According to r²SCAN+SOC, CoMn2Te4 (C2/m) has an orbital magnetic moment of manganese with spins along [1 0 0.90] of 0.038 Bohr magnetons and an orbital magnetic moment of manganese with spins along [0.03 0 1] of 0.047 Bohr magnetons.
At the r²SCAN+SOC level, V2Pd3 (I4/mmm) shows an orbital magnetic moment of vanadium with spins along [0 1 0.88] of -0.013 Bohr magnetons and an orbital magnetic moment of vanadium with spins along [0 1 −0.02] of -0.002 Bohr magnetons.
At the r²SCAN+SOC level, MnRh4Ga5 (P4/mmm) shows an orbital moment per Mn atom (M ∥ c) of 0.027 Bohr magnetons and a Mn orbital moment for magnetization along the a axis of 0.007 Bohr magnetons.
At the r²SCAN+SOC level, MnNi5Al4 (P4/mmm) shows an orbital moment per Mn atom (M ∥ c) of 0.015 Bohr magnetons and a Mn orbital moment for magnetization along the a axis of 0.012 Bohr magnetons.
At the r²SCAN+SOC level, VMnRu4Si2 (R-3m) shows an orbital moment per Mn atom (M ∥ c) of 0.028 Bohr magnetons and a Mn orbital moment for magnetization along the a axis of 0.028 Bohr magnetons.
At the r²SCAN+SOC level, MnNi7Sb2As2 (I4/mmm) shows an orbital moment per Mn atom (M ∥ c) of 0.017 Bohr magnetons and a Mn orbital moment for magnetization along the a axis of 0.015 Bohr magnetons.
According to r²SCAN+SOC, Ti3MnGa2C2 (P3m1) has an orbital moment per Mn atom (M ∥ c) of 0.009 Bohr magnetons and a Mn orbital moment for magnetization along the a axis of 0.011 Bohr magnetons.
At the r²SCAN+SOC level, Sc2FeAl8 (P4/mmm) shows an orbital moment per Fe atom (M ∥ c) of 0.036 Bohr magnetons and a Fe orbital moment for magnetization along the a axis of 0.046 Bohr magnetons.